Simulation summary

AgAs4Li3Sr4 (I-42m, No. 121) was studied in PBEsol (remark: doubtful), where its directional harmonic mean hole mass ⟨1/m_h*⟩⁻¹ equals 0.219 m₀.